{"compound": "NiAl3", "space_group": "Pnma", "system": "Fe3C-type structure, lattice parameters c < a < b", "method": "r²SCAN", "Bader charge of Al on the site beside 3 Ni and 7 Al [e]": 1.46, "Bader charge of Al on the site beside 3 Ni and 6 Al [e]": 1.33, "net Bader charge of Ni on the site with 9 Al nearest neighbors [e]": -4.26}